[PBE] iron monoboride, thin (010)-oriented layer, about 7 Å thick (remark: doubtful): spin polarization near EF = -52.01 %
[SCAN] HfZrVN3 (P3m1, No. 156), tungsten on the zirconium site, 1 in 4: spin polarization near EF = -20.24 %, net magnetic moment of the simulation cell (spin only) = 0.701 Bohr magnetons, max. atomic spin moment ms = 1.611 Bohr magnetons
[PBE] MnFe (Pm-3m, No. 221), zinc on the manganese site, 6.25% Zn: spin polarization near EF = 51.04 %, net magnetic moment of the simulation cell (spin only) = 44.11 Bohr magnetons, max. atomic spin moment ms = 1.550 Bohr magnetons
[r2SCAN] TiNbO4 (100) (I-4m2, No. 119), 5.9 Å film (remark: doubtful): spin polarization near EF = 35.30 %
[PBE] NiFe, thin (110)-oriented layer, about 10 Å thick (remark: doubtful): spin polarization near EF = -58.82 %
[PBEsol] neodymium hexaboride (110) (Pm-3m, No. 221), 5.8 Å film: spin polarization near EF = 70.17 %, max. atomic spin moment ms = 3.311 Bohr magnetons
[r2SCAN] MgMn6Ge6 (P6/mmm) (remark: doubtful): spin polarization near EF = -18.26 %
[PBEsol] L12 FeNi3 (Pm-3m), (111) surface, 8.1 Å film (remark: doubtful): spin polarization near EF = -64.85 %
[PBEsol] ThCo2Si2 (I4/mmm, No. 139), aluminum on the silicon site, 1 in 10 (remark: doubtful: the average over energy may be far from the value at the Fermi level itself, and can even change the other way): spin polarization near EF = 16.03 %
[LDA] Fe2CoNi (P4/mmm, No. 123), lithium on the nickel site, 25% Li: spin polarization near EF = -57.55 %, net magnetic moment of the simulation cell (spin only) = 28.8 Bohr magnetons, max. atomic spin moment ms = 2.481 Bohr magnetons
[rev-vdW-DF2] RuNiAl2 (Fm-3m, No. 225), manganese on the nickel site, 1 in 8 (remark: doubtful): spin polarization near EF = -9.72 %, net magnetic moment of the simulation cell (spin only) = 0.206 Bohr magnetons, max. atomic spin moment ms = 0.345 Bohr magnetons
[PBEsol] CoFe (11-20) (R-3m, No. 166), 8.7 Å film: spin polarization near EF = -63.92 %, max. atomic spin moment ms = 2.898 Bohr magnetons
[PBEsol] NiPd (P4mm, No. 99), silver on the palladium site (site 2 of 3), 8.33% Ag (remark: doubtful: the average over energy may be far from the value at the Fermi level itself, and can even change the other way): spin polarization near EF = -54.48 %
[LDA] cobalt aluminide (11-20) (P-6m2, No. 187), 8.1 Å film (remark: doubtful): spin polarization near EF = -34.19 %
[PBEsol] Fe3Co3NiPd2 (P31m), (10-10) surface, 15.4 Å film: spin polarization near EF = -69.14 %
[PBEsol] NiAg (11-20) (P-6m2, No. 187), 5.4 Å film: spin polarization near EF = -70.76 %
[PBE] MnPd4Zn (010) (P21/m, No. 11), 4.1 Å film (remark: not the ground state; doubtful): spin polarization near EF = -5.53 %
[r2SCAN] Fe2Co3Ni3 (Pmmm, No. 47), platinum on the cobalt site (next to 2 Co, 4 Fe and 6 Ni), 16.7% Pt: spin polarization near EF = -57.99 %, net magnetic moment of the simulation cell (spin only) = 24.89 Bohr magnetons, max. atomic spin moment ms = 3.057 Bohr magnetons
[LDA] triiron silicide (Fm-3m, No. 225), arsenic on the silicon site, 1 in 8 (remark: doubtful: the average over energy may be far from the value at the Fermi level itself, and can even change the other way): spin polarization near EF = 21.96 %
[PBE] MnFeCo2 (010) (Immm, No. 71), 6.1 Å film: spin polarization near EF = -53.67 %, max. atomic spin moment ms = 3.352 Bohr magnetons
[BLYP] CrMnSb2 (Pnnm, No. 58), vanadium on the chromium site, 25% V (remark: doubtful: the average over energy may be far from the value at the Fermi level itself, and can even change the other way): spin polarization near EF = -3.00 %
[PBEsol] CoAg (11-20) (P-6m2, No. 187), 5.3 Å film (remark: doubtful): spin polarization near EF = -64.47 %
[PBEsol] CoCu (11-20) (P-6m2, No. 187), 4.9 Å film (remark: doubtful): spin polarization near EF = -63.03 %
[PBE+D3(BJ)] TiVS4 (P2/m), sheet, 2 layers (remark: doubtful): spin polarization near EF = 25.84 %, max. atomic spin moment ms = 0.423 Bohr magnetons
[PBEsol] Fe9Co7 (Pm-3m, No. 221): spin polarization near EF = -40.06 %, max. atomic spin moment ms = 2.695 Bohr magnetons
[PBEsol] PtNiCu2 (010) (Cm, No. 8), 4.0 Å film (remark: doubtful): spin polarization near EF = -48.61 %
[LDA] PdNi3 (P4/mmm) (remark: doubtful: the average over energy may be far from the value at the Fermi level itself, and can even change the other way): spin polarization near EF = -61.94 %
[PBE] NbCrP (Pnma), (001) surface, 3.7 Å film (remark: doubtful: differences from other cells or methods may come from unequal k-meshes, smearings or other settings): spin polarization near EF = -20.00 %
[PBEsol] MnCoSn2 (110) (Fm-3m, No. 225), 8.9 Å film (remark: not the ground state; doubtful): spin polarization near EF = -30.83 %
[LDA (VWN)] MnFe2CoNi2 (P2/m), (001) surface, 6.1 Å film (remark: doubtful): spin polarization near EF = -29.87 %
[PBEsol] RuFe2Pd (110) (P4/mmm, No. 123), 6.3 Å film (remark: not the ground state): spin polarization near EF = -7.45 %, max. atomic spin moment ms = 3.055 Bohr magnetons
[PBEsol] MnCoNi2 (F-43m), (110) surface, 5.9 Å film: spin polarization near EF = -48.60 %, max. atomic spin moment ms = 3.388 Bohr magnetons